DFT results

Task: estimate the r²SCAN result for MgCdZn2S4 (P3m1, trigonal) (biaxially strained by +0.75% in the (0001) plane).
Answer: harmonic mean of the directional hole effective masses 0.588 m₀, strain energy per atom 0.907 meV/atom and average in-plane stress (σxx + σyy)/2 (tensile > 0) 0.879 GPa

Task: estimate the PBEsol result for MgZn6O7 (R3m, rhombohedral) (biaxially strained by +3% in the (0001) plane, cell otherwise fixed).
Answer: harmonic mean of the directional hole effective masses 0.473 m₀, strain energy per atom 20.01 meV/atom and average in-plane stress (σxx + σyy)/2 (tensile > 0) 8.768 GPa

Q: What does LDA give for Li2NbBiO6 (R3, rhombohedral)?
A: The harmonic mean of the directional hole effective masses is 1.982 m₀.

Q: What does PBE give for KSc2AgSe4 (P2/m, monoclinic)?
A: The harmonic mean of the directional hole effective masses is 0.347 m₀.

Q: What does r²SCAN give for TaNb2VO10 (Pm, monoclinic) (+2% uniaxial deformation along [010], cell otherwise fixed)?
A: The harmonic mean of the directional hole effective masses is 2.584 m₀, the strain energy per atom is 4.778 meV/atom and the σ_uniaxial (tensile > 0) is 6.025 GPa.

Q: What does PBEsol give for SrCaAsI (Pmm2, orthorhombic)?
A: The harmonic mean of the directional hole effective masses is 0.850 m₀.

Task: estimate the rev-vdW-DF2 result for WMoTe4 (P-3m1, trigonal) (remark: doubtful).
Answer: harmonic mean of the directional hole effective masses 0.568 m₀

Task: estimate the LDA result for MgZn3Te4 (P63mc, hexagonal) (fixed Zn3CdTe4 cell).
Answer: harmonic mean of the directional hole effective masses 0.265 m₀

Q: What does r²SCAN give for cubic cesium zirconium iodide (remark: doubtful)?
A: The harmonic mean of the directional hole effective masses is 0.937 m₀.

Task: estimate the r²SCAN+D4 result for S (P3221).
Answer: harmonic mean of the directional hole effective masses 1.468 m₀

Task: estimate the PBE result for ScGaIn2O6 (R3, rhombohedral).
Answer: harmonic mean of the directional hole effective masses 2.041 m₀

Task: estimate the vdW-DF-cx result for Mg2SnSiN4 (I-4).
Answer: harmonic mean of the directional hole effective masses 1.058 m₀

Task: estimate the r²SCAN+rVV10 result for La2Mn2O7 (Fd-3m, cubic).
Answer: harmonic mean of the directional hole effective masses 2.205 m₀ and largest local magnetic moment (spin contribution) 2.603 μ_B

Q: What does PBEsol give for SnSi3O8 (Pmmm, orthorhombic) (biaxially strained by -2% in the (001) plane)?
A: The harmonic mean of the directional hole effective masses is 1.348 m₀, the strain energy per atom is 18.87 meV/atom and the average in-plane stress (σxx + σyy)/2 (tensile > 0) is -17.00 GPa.

Q: What does LDA give for Zn2SnSiO6 (R3, rhombohedral) (remark: doubtful)?
A: The harmonic mean of the directional hole effective masses is 2.822 m₀.

Q: What does r²SCAN give for Tl4Cl7 (R-3m) (at 4 GPa)?
A: The harmonic mean of the directional hole effective masses is 1.603 m₀.

Q: What does PBE+D3(BJ) give for Mo4S3Se5 (Pm, monoclinic) (+1% uniaxial deformation along [100], cell otherwise fixed)?
A: The harmonic mean of the directional hole effective masses is 0.844 m₀, the strain energy per atom is 1.031 meV/atom and the σ_uniaxial (tensile > 0) is 1.933 GPa.

Task: estimate the TASK result for Pb2ZrHfO6 (P4mm, tetragonal).
Answer: harmonic mean of the directional hole effective masses 0.717 m₀

Q: What does AM05 give for rutile (titanium dioxide) (+1.8% shear deformation between [110] and [001])?
A: The harmonic mean of the directional hole effective masses is 3.637 m₀, the strain energy per atom is 1.250 meV/atom and the shear component of the stress tensor is 2.127 GPa.
In the lab, unstrained TiO2 (anatase, I41/amd) shows a hole mass of 0.8 m_e.

Task: estimate the PBEsol result for TiWO5 (Pmc21) (remark: doubtful).
Answer: harmonic mean of the directional hole effective masses 4.088 m₀

Task: estimate the optB88-vdW result for silica (SiO2) (Pccn, orthorhombic) (biaxially strained by +3% in the (100) plane).
Answer: harmonic mean of the directional hole effective masses 2.529 m₀, strain energy per atom 13.75 meV/atom and average in-plane stress (σxx + σyy)/2 (tensile > 0) 5.372 GPa

Q: What does PBEsol+D3 give for lonsdaleite (carbon) (pressure: 4 GPa)?
A: The harmonic mean of the directional hole effective masses is 0.453 m₀.
In experiments on C (diamond, Fd-3m), the hole mass is 1.1 m_e (single crystal, effective mass from Hall data, natural p-type, Hall measurements).

Q: What does AM05 give for ordered inverse spinel magnesium orthotitanate (remark: doubtful)?
A: The harmonic mean of the directional hole effective masses is 1.570 m₀.

Task: estimate the rSCAN result for Ge3Hf3N8 (P-6, hexagonal).
Answer: harmonic mean of the directional hole effective masses 1.367 m₀

Task: estimate the r²SCAN result for AlBN2 (P-4m2, tetragonal) (biaxially strained by -3.6% in the (001) plane, cell otherwise fixed) (remark: doubtful).
Answer: harmonic mean of the directional hole effective masses 0.737 m₀

Task: estimate the TASK result for Al2BN3 (P63mc, hexagonal).
Answer: harmonic mean of the directional hole effective masses 0.756 m₀

Q: What does PBE give for InScO3 (C2/m) (+3% biaxial strain in the (010) plane) (remark: doubtful)?
A: The harmonic mean of the directional hole effective masses is 2.815 m₀ and the strain energy per atom is 18.69 meV/atom.

Q: What does LDA give for CaCdF4 (P4/mmm, tetragonal)?
A: The harmonic mean of the directional hole effective masses is 1.921 m₀.

Task: estimate the vdW-DF-C09 result for alpha-LiSiNO.
Answer: harmonic mean of the directional hole effective masses 1.998 m₀

Task: estimate the PBEsol result for GaAl2BN4 (Cm, monoclinic).
Answer: harmonic mean of the directional hole effective masses 0.796 m₀

Q: What does PBEsol give for YScGa2N4 (I-4)?
A: The harmonic mean of the directional hole effective masses is 1.916 m₀.

Task: estimate the PBEsol result for Ca4GeN4 (P21/c, monoclinic) (biaxially strained by +3% in the (010) plane) (remark: doubtful).
Answer: harmonic mean of the directional hole effective masses 1.022 m₀